DFT results

Formula, Case, Theory, Remark, Result
aqueous-phase Si–N bond cleavage by H2O in the silicon nitride model cluster Si(NH₂)₂(OH)-N(SiH₃)₂, "3 further explicit waters, in pure water, associative path", LC-ωPBE-D3(BJ)/SMD//B3LYP-D4, "this method missed its lab check; probably overstates the barrier, as another protonated group would leave first; ωB97M-V's Si-N barriers are far below those from measured etch rates", "Gibbs free energy barrier at 25 °C (largest rise from the reactants or any preceding minimum, including off-path minima) 78.1 kJ mol⁻¹; base-10 logarithm of the per-bond Eyring rate (s⁻¹) in neat water at 25 °C -0.9"
aqueous cleavage of the Si-O bond of Si(OSiH3)2(CH3)-OSiH3 (a cluster model of a low-k organosilicate) by NH2OH (by its O), "3 further explicit waters, etchant at 1 mol/L, associative path", ωB97M-V/C-PCM//B3LYP-D4, this method missed its lab check, Gibbs free energy of activation ΔG‡ at 25 °C for the greatest climb from the reactants or any previously reached minimum 101.6 kJ mol⁻¹; log10 of the per-bond transition state theory rate in s⁻¹ at 25 °C in 1 M etchant -5.0
aqueous reaction of H₂SO₄ with Ti(OH)₃-NHTi(OH)₃ (a model cluster for the oxidised surface of titanium nitride) that breaks the Ti–N bond, "3 further explicit waters, etchant at 1 mol/L, its parts already together, a path on which the metal first binds the new group", ωB97M-V/SMD//B3LYP-D4, "this method missed its lab check; rough, as its top isn't a saddle; the metal has fewer neighbors than in many solids, so may react far more easily than its film; the metal may hold too few waters; ωB97M-V's barriers on metals are below measured ones; forms with a further bridge, which can be much lower, were left out", Gibbs free energy of activation ΔG‡ at 25 °C for the greatest climb from the reactants or any previously reached minimum 40.8 kJ mol⁻¹; log10(k_Eyring/s⁻¹) per bond at 25 °C with 1 mol/L pre-associated etchant 5.6
"attack of aqueous HF, accompanied by HCl, that breaks the Si–Si bond of the Si cluster model Si(SiH₃)F₂-SiH₃", "3 further explicit waters, etchant at 1 mol/L, its parts already together, an alternative to the lowest path found, direct path with no adduct", ωB97M-V/SMD//B3LYP-D4, this method missed its lab check, Gibbs free energy of activation ΔG‡ at 25 °C for the greatest climb from the reactants or any previously reached minimum 105.1 kJ mol⁻¹
hydrolytic Si–Cl scission in SiCl(OH)₂-Cl by H₃O⁺ under acidic aqueous conditions, "3 further explicit waters, etchant at 1 mol/L, associative path", DLPNO-CCSD(T)/CBS//B3LYP-D4 plus ωB97M-V/SMD solvation, "this method missed its lab check; probably too high, as the hydronium must stay beside the bond", Gibbs free energy of activation ΔG‡ at 25 °C for the greatest climb from the reactants or any previously reached minimum 72.0 kJ mol⁻¹; log10 of the per-bond transition state theory rate in s⁻¹ at 25 °C in 1 M etchant 0.2
aqueous oxidation of the Si-Si bond of SiH-Si under the dimer of a nine-atom cage cut from Si(100) and capped with H (a cluster model of silicon) by H2O2, "3 further explicit waters, etchant at 1 mol/L, multistep oxidation", ωB97M-V/SMD//B3LYP-D4, this method missed its lab check, "Gibbs free energy of activation ΔG‡ at 25 °C for the greatest climb from the reactants or any previously reached minimum 132.3 kJ mol⁻¹; log10 of the per-bond transition state theory rate in s⁻¹ at 25 °C in 1 M etchant -10.4; common logarithm of the per-bond second-order rate constant k2 in L mol⁻¹ s⁻¹ (Eyring theory, 25 °C, infinite dilution) -10.4"
the aqueous cleavage of the Si-O bond of Si(OSiH3)3-OSiH3 (a cluster model of SiO2) by acid hydrolysis with H3O⁺, "3 further explicit waters, etchant at 1 mol/L, an alternative to the lowest path found, associative path", ωB97M-V/C-PCM//B3LYP-D4, "this method missed its lab check; probably too high, as the hydronium must stay beside the bond", Gibbs free energy of activation ΔG‡ at 25 °C for the greatest climb from the reactants or any previously reached minimum 100.5 kJ mol⁻¹
rupture of the Si–N linkage upon OH⁻ attack on Si(OH)₃–N(SiH₃)₂ (a molecular model of silicon nitride) in aqueous media, "3 further explicit waters, etchant at 1 mol/L, associative path", PBE0-D3(BJ)/SMD//B3LYP-D4, this method missed its lab check; ωB97M-V's Si-N barriers are far below those from measured etch rates, Gibbs free energy of activation ΔG‡ at 25 °C for the greatest climb from the reactants or any previously reached minimum 75.4 kJ mol⁻¹; log10 of the per-bond transition state theory rate in s⁻¹ at 25 °C in 1 M etchant -0.4
Si–O bond scission by HF₂⁻(aq) in the As-doped oxide cluster model SiF₃-OAs(OH)₂, "3 further explicit waters, etchant at 1 mol/L, associative path", ωB97M-V/SMD//B3LYP-D4, this method missed its lab check, "Gibbs free energy of activation ΔG‡ at 25 °C for the greatest climb from the reactants or any previously reached minimum 29.9 kJ mol⁻¹; log10 of the per-bond transition state theory rate in s⁻¹ at 25 °C in 1 M etchant 7.6; common logarithm of the per-bond second-order rate constant k2 in L mol⁻¹ s⁻¹ (Eyring theory, 25 °C, infinite dilution) 7.6"
Si-N hydrolysis of Si(OSiH₃)₂(NH₂)-NHSiH₃ (SiON cluster model) by H2O(l), "3 further explicit waters, in pure water, associative path", LC-ωPBE-D3(BJ)/SMD//B3LYP-D4, this method missed its lab check; ωB97M-V's Si-N barriers are far below those from measured etch rates, Gibbs free energy of activation ΔG‡ at 25 °C for the greatest climb from the reactants or any previously reached minimum 82.6 kJ mol⁻¹; base-10 logarithm of the per-bond Eyring rate (s⁻¹) in neat water at 25 °C -1.7
the aqueous cleavage of the Si-H bond of SiH3-H by OH⁻, "3 further explicit waters, etchant at 1 mol/L, associative path", ωB97M-V/SMD//B3LYP-D4, this method missed its lab check, "Gibbs free energy of activation ΔG‡ at 25 °C for the greatest climb from the reactants or any previously reached minimum 65.7 kJ mol⁻¹; log10 of the per-bond transition state theory rate in s⁻¹ at 25 °C in 1 M etchant 1.3; common logarithm of the per-bond second-order rate constant k2 in L mol⁻¹ s⁻¹ (Eyring theory, 25 °C, infinite dilution) 1.3"
"Si-O scission by HF with HOAc (aqueous, SiO₂ modeled as the cluster Si(OSiH₃)₂F-OSiH₃)", "3 further explicit waters, etchant at 1 mol/L, its parts already together, associative path", r2SCAN-D4/SMD//B3LYP-D4, this method missed its lab check, Gibbs free energy of activation ΔG‡ at 25 °C for the greatest climb from the reactants or any previously reached minimum 42.1 kJ mol⁻¹; log10(k_Eyring/s⁻¹) per bond at 25 °C with 1 mol/L pre-associated etchant 5.4
the aqueous cleavage of the Si-H bond of SiH(SiH3)2-H (a cluster model of silicon) by F⁻ with NH4⁺, "3 further explicit waters, etchant at 1 mol/L, its parts already together, associative path", ωB97M-V/C-PCM//B3LYP-D4, this method missed its lab check, Gibbs free energy of activation ΔG‡ at 25 °C for the greatest climb from the reactants or any previously reached minimum 103.8 kJ mol⁻¹; log10(k_Eyring/s⁻¹) per bond at 25 °C with 1 mol/L pre-associated etchant -5.4
the aqueous cleavage of the B-O bond of B(OH)F-OSi(OH)3 (a cluster model of borosilicate glass) by H3PO4, "3 further explicit waters, etchant at 1 mol/L, an alternative to the lowest path found, associative path", r2SCAN-D4/SMD//B3LYP-D4, this method missed its lab check, Gibbs free energy of activation ΔG‡ at 25 °C for the greatest climb from the reactants or any previously reached minimum 46.8 kJ mol⁻¹
Hf-O bond breaking by HF₂⁻(aq) in HfO₂ modeled as a Hf(OH)₃-OHf(OH)₃ cluster, "1 further explicit water, etchant at 1 mol/L, a path on which the metal first binds the new group", r2SCAN-D4/SMD//B3LYP-D4, "this method missed its lab check; the metal has fewer neighbors than in many solids, so may react far more easily than its film; the metal may hold too few waters; with so few waters the separated reactants lie too high, so the etchant seems too reactive; ωB97M-V's barriers on metals are below measured ones; forms with a further bridge, which can be much lower, were left out", Gibbs free energy of activation ΔG‡ at 25 °C for the greatest climb from the reactants or any previously reached minimum 55.9 kJ mol⁻¹; log10 of the per-bond transition state theory rate in s⁻¹ at 25 °C in 1 M etchant 3.0
neutral hydrolysis of the P–O bond in PO(OH)₂-OPO(OH)₂ (a cluster model of phosphosilicate glass) in aqueous solution, "3 further explicit waters, in pure water, an alternative to the lowest path found, dissociative path", ωB97M-V/SMD//B3LYP-D4, "this method missed its lab check; rough, as a constrained structure stands in for a saddle", Gibbs free energy of activation ΔG‡ at 25 °C for the greatest climb from the reactants or any previously reached minimum 128.2 kJ mol⁻¹
"reaction SiH₂(OH)-SiH₂OH + F⁻ (Si-Si cleavage, aqueous, Si cluster model)", "3 further explicit waters, etchant at 1 mol/L, associative path", r2SCAN-D4/SMD//B3LYP-D4, this method missed its lab check, Gibbs free energy of activation ΔG‡ at 25 °C for the greatest climb from the reactants or any previously reached minimum 62.6 kJ mol⁻¹; log10 of the per-bond transition state theory rate in s⁻¹ at 25 °C in 1 M etchant 1.8
the aqueous oxidation of the Ge-Si bond of Ge(OH)3-SiH3 (a cluster model of SiGe) by peracetic acid, "3 further explicit waters, etchant at 1 mol/L, multistep oxidation", LC-ωPBE-D3(BJ)/SMD//B3LYP-D4, this method missed its lab check; ωB97M-V's barriers for Ge and SiGe are far above those from measured etch rates, Gibbs free energy of activation ΔG‡ at 25 °C for the greatest climb from the reactants or any previously reached minimum 85.4 kJ mol⁻¹; log10 of the per-bond transition state theory rate in s⁻¹ at 25 °C in 1 M etchant -2.2
"aqueous cleavage of the Zn-O bond of Zn(OH)(H2O)2-OIn(OH)2(H2O) (a cluster model of an oxide of In, Ga, Zn or Sn, such as IGZO or ITO) by F⁻", "3 further explicit waters, etchant at 1 mol/L, a path on which the metal first binds the new group", r2SCAN-D4/SMD//B3LYP-D4, "this method missed its lab check; the metal has fewer neighbors than in many solids, so may react far more easily than its film; the metal may hold too few waters; ωB97M-V's barriers on metals are below measured ones; forms with a further bridge, which can be much lower, were left out", Gibbs free energy of activation ΔG‡ at 25 °C for the greatest climb from the reactants or any previously reached minimum 38.8 kJ mol⁻¹; log10 of the per-bond transition state theory rate in s⁻¹ at 25 °C in 1 M etchant 6.0
aqueous cleavage of the Si-C bond of Si(OH)3-CH2SiH3 (a cluster model of SiC or SiCO) by HF with H3O⁺, "3 further explicit waters, etchant at 1 mol/L, its parts already together, an alternative to the lowest path found, direct path with no adduct", LC-ωPBE-D3(BJ)/SMD//B3LYP-D4, this method missed its lab check, Gibbs free energy of activation ΔG‡ at 25 °C for the greatest climb from the reactants or any previously reached minimum 152.8 kJ mol⁻¹
breaking of the Si-O bond of SiF₂-O by HF under aqueous conditions in strained SiO₂ modeled as the cyclic cluster SiF₂O(SiH₂O), "3 further explicit waters, etchant at 1 mol/L, associative path", DLPNO-CCSD(T)/CBS//B3LYP-D4 plus ωB97M-V/SMD solvation, "this method missed its lab check; rough, as its top isn't a saddle", Gibbs free energy of activation ΔG‡ at 25 °C for the greatest climb from the reactants or any previously reached minimum 36.7 kJ mol⁻¹; log10 of the per-bond transition state theory rate in s⁻¹ at 25 °C in 1 M etchant 6.4
aqueous reaction between the OH⁻ anion and SiCl₂(OH)-Cl that breaks the Si–Cl bond, "3 further explicit waters, etchant at 1 mol/L, an alternative to the lowest path found, direct path with no adduct", LC-ωPBE-D3(BJ)/SMD//B3LYP-D4, this method missed its lab check, Gibbs free energy of activation ΔG‡ at 25 °C for the greatest climb from the reactants or any previously reached minimum 73.5 kJ mol⁻¹
H₃PO₄-mediated Si–N bond hydrolysis in Si(CH₃)₂(NH₂)–NHSiH₃ (SiCN cluster model) in water, "3 further explicit waters, etchant at 1 mol/L, associative path", LC-ωPBE-D3(BJ)/SMD//B3LYP-D4, this method missed its lab check; ωB97M-V's Si-N barriers are far below those from measured etch rates, Gibbs free energy of activation ΔG‡ at 25 °C for the greatest climb from the reactants or any previously reached minimum 40.4 kJ mol⁻¹; log10 of the per-bond transition state theory rate in s⁻¹ at 25 °C in 1 M etchant 5.7
aqueous cleavage of the Si-Sb bond of SiH2(OH)-SbH2 (a cluster model of antimony-doped silicon) by OH⁻, "3 further explicit waters, etchant at 1 mol/L, associative path", ωB97M-V/C-PCM//B3LYP-D4, this method missed its lab check, Gibbs free energy of activation ΔG‡ at 25 °C for the greatest climb from the reactants or any previously reached minimum 51.3 kJ mol⁻¹; log10 of the per-bond transition state theory rate in s⁻¹ at 25 °C in 1 M etchant 3.8
"Si–C bond-breaking reaction in NH₃-assisted aqueous hydrolysis of a low-k organosilicate, modeled by the SiF₃-CH₃ cluster", "3 further explicit waters, etchant at 1 mol/L, an alternative to the lowest path found, associative path", ωB97M-V/SMD//B3LYP-D4, this method missed its lab check, Gibbs free energy of activation ΔG‡ at 25 °C for the greatest climb from the reactants or any previously reached minimum 144.4 kJ mol⁻¹
the aqueous cleavage of the Ge-S bond of Ge(OH)3-SGeH3 (a cluster model of sulfur-passivated germanium) by acid hydrolysis with H3O⁺, "3 further explicit waters, etchant at 1 mol/L, associative path", LC-ωPBE-D3(BJ)/SMD//B3LYP-D4, "this method missed its lab check; probably too high, as the hydronium must stay beside the bond", Gibbs free energy of activation ΔG‡ at 25 °C for the greatest climb from the reactants or any previously reached minimum 105.4 kJ mol⁻¹; log10 of the per-bond transition state theory rate in s⁻¹ at 25 °C in 1 M etchant -5.7
oxidation of SiH₂(SiH₃)-SiH₃ (a cluster analogue of silicon) at its Si-Si linkage by H₂O₂ plus HCl in aqueous media, "3 further explicit waters, etchant at 1 mol/L, its parts already together, one-step oxidation", r2SCAN-D4/SMD//B3LYP-D4, this method missed its lab check, Gibbs free energy of activation ΔG‡ at 25 °C for the greatest climb from the reactants or any previously reached minimum 90.3 kJ mol⁻¹; log10(k_Eyring/s⁻¹) per bond at 25 °C with 1 mol/L pre-associated etchant -3.0
"aqueous cleavage of the Ga-O bond of Ga(OH)2(H2O)-OZn(OH)(H2O)2 (a cluster model of an oxide of In, Ga, Zn or Sn, such as IGZO or ITO) by oxalic acid", "3 further explicit waters, etchant at 1 mol/L, a path on which the metal first binds the new group", ωB97M-V/SMD//B3LYP-D4, "this method missed its lab check; rough, as its top isn't a saddle; the metal has fewer neighbors than in many solids, so may react far more easily than its film; the metal may hold too few waters; ωB97M-V's barriers on metals are below measured ones; forms with a further bridge, which can be much lower, were left out", Gibbs free energy of activation ΔG‡ at 25 °C for the greatest climb from the reactants or any previously reached minimum 44.0 kJ mol⁻¹; log10 of the per-bond transition state theory rate in s⁻¹ at 25 °C in 1 M etchant 5.1
Si-N bond-breaking reaction in wet etching of silicon nitride by aqueous H₃PO₄ plus H₃O⁺ (cluster model Si(NH₂)₃-N(SiH₃)₂), "3 further explicit waters, etchant at 1 mol/L, its parts already together, associative path", PBE0-D3(BJ)/SMD//B3LYP-D4, "this method missed its lab check; probably overstates the barrier, as another protonated group would leave first; ωB97M-V's Si-N barriers are far below those from measured etch rates", Gibbs free energy of activation ΔG‡ at 25 °C for the greatest climb from the reactants or any previously reached minimum 48.4 kJ mol⁻¹; log10(k_Eyring/s⁻¹) per bond at 25 °C with 1 mol/L pre-associated etchant 4.3
"breaking of the Si-O bond in a cluster model of SiO₂, Si(OSiH₃)F₂-OSiH₃, by H₃PO₄ with H₃O⁺ participation in the aqueous phase", "3 further explicit waters, etchant at 1 mol/L, its parts already together, associative path", ωB97M-V/C-PCM//B3LYP-D4, this method missed its lab check, Gibbs free energy of activation ΔG‡ at 25 °C for the greatest climb from the reactants or any previously reached minimum 80.7 kJ mol⁻¹; log10(k_Eyring/s⁻¹) per bond at 25 °C with 1 mol/L pre-associated etchant -1.3
Si-O hydrolysis step in acidic wet etching of SiO₂ (modeled by the SiF₃-OSi(OSiH₃)₃ cluster) with aqueous H₃O⁺, "3 further explicit waters, etchant at 1 mol/L, associative path", r2SCAN-D4/SMD//B3LYP-D4, "this method missed its lab check; probably too high, as the hydronium must stay beside the bond", Gibbs free energy of activation ΔG‡ at 25 °C for the greatest climb from the reactants or any previously reached minimum 63.7 kJ mol⁻¹; log10 of the per-bond transition state theory rate in s⁻¹ at 25 °C in 1 M etchant 1.6
acidic hydrolysis of the SiC or SiCO cluster model Si(OH)₃-CH₂SiH₃ at its Si–C bond by H₃O⁺ in the aqueous phase, "1 further explicit water, etchant at 1 mol/L, dissociative path", r2SCAN-D4/SMD//B3LYP-D4, "this method missed its lab check; with so few waters the separated reactants lie too high, so the etchant seems too reactive", Gibbs free energy of activation ΔG‡ at 25 °C for the greatest climb from the reactants or any previously reached minimum 139.7 kJ mol⁻¹; log10 of the per-bond transition state theory rate in s⁻¹ at 25 °C in 1 M etchant -11.7